DFT results

Q: What does PBE+D3(BJ) give for substitutional silicon on the germanium site (Si_{Ge}) (site 6 of 6) in Ge3C (P3m1, No. 156) (1 in every 24 substituted) (remark: doubtful)?
A: The mean density of states in a window of roughly ±0.4 eV centred on E_F is 0.148 states/eV per atom.

Task: estimate the DFT (PBE) result for a neutral indium-on-phosphorus antisite defect (In_{P}) in In2PAs (P-4m2, No. 115) (32-atom supercell).
Answer: average outward displacement of the defect's nearest neighbors 0.181 Å and greatest distance moved by any host atom 0.274 Å

Q: What does rev-vdW-DF2 give for a sheet of α-tin monoxide (P4/nmm, No. 129) (N = 2 layers)?
A: The electron affinity (EA) is 3.55 eV.
As measured, SnO (P4/nmm) has an electron affinity of 3.8 eV (printed film about 4 nm thick, UPS).

Q: What does DFT (PBE) give for a neutral O vacancy in CaCrO4 (I41/amd) (36-atom cell)?
A: The net spin magnetisation per cell is 1.938 μ_B.

Task: estimate the DFT (r2SCAN) result for the (110) surface of PbBi (P4/mmm) (12.5 Å film).
Answer: surface energy 0.34 J/m2

Q: What does DFT (PBE) give for the (001) surface of CuAl5 (P2/m, No. 10) (6.7 Å slab)?
A: The vacuum work function is 4.04 eV.

Q: What does DFT (PBEsol) give for a neutral silicon-on-germanium antisite defect (Si_{Ge}) in Si4C3Ge (P-4m2, No. 115) (32-atom supercell)?
A: The mean density of states in a window of roughly ±0.4 eV centred on E_F is 0.175 states/eV per atom.

Task: estimate the DFT (r2SCAN) result for the (100) surface of V2RuCoSi2 (Pmn21) (7.4 Å film) (remark: doubtful: it includes the strain energy of another functional's geometry).
Answer: surface energy 2.70 J/m2

Q: What does DFT (r2SCAN) give for the (11-20) surface of Y3In2N5 (R-3m) (3.4 Å film)?
A: The surface energy is 1.65 J/m2.

Task: estimate the DFT (PBEsol) result for substitutional phosphorus on the carbon site (P_{C}) in Hf3CN2 (C2/m, No. 12) (1 in every 5 substituted).
Answer: mean density of states in a window of roughly ±0.4 eV centred on E_F 0.265 states/eV per atom

Task: estimate the DFT (PBEsol) result for a neutral Pt interstitial in PtGe2 (Pnnm) (24-atom cell).
Answer: mean density of states in a window of roughly ±0.4 eV centred on E_F 0.323 states/eV per atom

Task: estimate the DFT (PBE) result for LiInW2O8 (lithium indium tungstate) (P2, No. 3).
Answer: lattice parameter a 4.867 Å, b lattice parameter 5.905 Å, c lattice constant 5.012 Å, crystallographic density D_x 7.118 g cm⁻³, average nearest-neighbor distance ⟨d_NN⟩ 1.895 Å and average distance from In to its 6 nearest neighbors 2.178 Å
Measurements on LiInW2O8 (C2/c) find a density of 7.31 g/cm³ (single crystal).

Q: What does RPBE give for the (110) surface of ScVAl2 (Pmmm, No. 47) (9.1 Å slab)?
A: The vacuum work function is 3.75 eV.

Q: What does r2SCAN+D3(BJ) give for a neutral selenium monovacancy (V_{Se}) (site 1 of 3) in SnPt2Se6 (P-3m1, No. 164) (36-atom supercell, elemental reference states)?
A: The formation energy E_f is 2.16 eV.

Q: What does DFT-LDA give for cubic antiperovskite Ca3AuN?
A: The mean density of states in a window of roughly ±0.4 eV centred on E_F is 0.514 states/eV per atom.

Q: What does DFT (PBEsol) give for LaNiSi (I41md) (remark: doubtful: it includes the strain energy of another functional's geometry)?
A: The ΔH_f is -0.70 eV/atom.

Task: estimate the DFT (PBE) result for Si substituting for Sb in Ga4P2AsSb (R3m) (1 in 4) (remark: doubtful: the moment doesn't fit the electron count, so bands are partly filled on this k-mesh).
Answer: net spin magnetisation per cell 0.555 μ_B and largest local spin magnetic moment μ_spin 0.042 μ_B

Q: What does PET-OMat-S (machine-learned potential) give for InGaAl2 (Pm, No. 6) (remark: doubtful: the cell and its end members may not have kept one structure)?
A: The enthalpy of mixing ΔH_mix from the Pm end members GaAl and InAl is 22.1 meV atom⁻¹.

Task: estimate the DFT-LDA result for a neutral N vacancy (site 3 of 4) in Ge3N4 (P31c) (28-atom cell, Ge-rich) (remark: doubtful: it includes the strain energy of another functional's geometry).
Answer: formation energy E_f 2.45 eV

Q: What does DFT (PBEsol) give for the (001) surface of rocksalt hafnium nitride (11.3 Å slab) (remark: doubtful: it includes the strain energy of another functional's geometry)?
A: The surface energy is 1.74 J/m2.

Q: What does DFT (r2SCAN) give for Ta3Ge5Si (C2, No. 5)?
A: The mean density of states in a window of roughly ±0.2 eV centred on E_F is 0.363 states/eV per atom.

Task: estimate the DFT (PBE) result for the (010) surface of monoclinic strontium zinc tungstate (11.4 Å slab).
Answer: average nearest-neighbor distance ⟨d_NN⟩ 2.015 Å, slab thickness between the outermost nuclei 10.51 Å and shortest interatomic distance 1.813 Å

Q: What does rev-vdW-DF2 give for SrAlGa3 (I-4m2) (remark: doubtful: it includes the strain energy of another functional's geometry)?
A: The enthalpy of mixing ΔH_mix from the I4/mmm end members SrAl4 and SrGa4 is -12.13 meV atom⁻¹.

Q: What does LDA (VWN) give for a (100) film of TaMo (~10 Å thick, outermost Ta replaced by W) (remark: doubtful)?
A: The largest local spin magnetic moment μ_spin is 0.000 μ_B.

Task: estimate the TPSS result for a neutral aluminum monovacancy (V_{Al}) in LaAlSi (I41md, No. 109) (30-atom supercell, elemental reference states) (remark: doubtful: it includes the strain energy of another functional's geometry).
Answer: formation energy E_f 1.27 eV

Task: estimate the revTPSS result for Sr2Ca2SnGe (Pmn21, No. 31).
Answer: average electron effective mass 0.21 m0

Q: What does DFT (PBEsol) give for the (001) surface of TaSTe (I-4m2, No. 119) (15.7 Å slab)?
A: The surface energy is 0.42 J/m2.

Q: What does vdW-DF-cx give for GeSiO4 (Cmmm, No. 65)?
A: The atomic volume is 8.8 Å³/atom.

Task: estimate the DFT (PBEsol) result for the (001) surface of GeSi3 (P2/m, No. 10) (H-terminated 13.4 Å slab).
Answer: electron affinity (EA) 3.80 eV

Task: estimate the DFT (PBE) result for the (11-20) surface of B2NP (R3m, No. 160) (5.8 Å slab).
Answer: average nearest-neighbor distance ⟨d_NN⟩ 1.578 Å, slab thickness between the outermost nuclei 5.489 Å and shortest interatomic distance 1.436 Å

Task: estimate the SevenNet-0 (machine-learned potential) result for the (11-20) surface of Hf2TiCN2 (P3m1, No. 156) (6.3 Å slab).
Answer: surface energy 2.42 J/m2

Task: estimate the DFT (PBE) result for substitutional barium on the strontium site (Ba_{Sr}) in SrAl2Si2 (P-3m1, No. 164) (1 in every 6 substituted).
Answer: mean density of states in a window of roughly ±0.4 eV centred on E_F 0.153 states/eV per atom